DFT results

monoclinic Hf₄PtMg (space group C2/m) | DFT-r2SCAN | mean distance from the Mg site to its 12 nearest neighbours 3.079 Å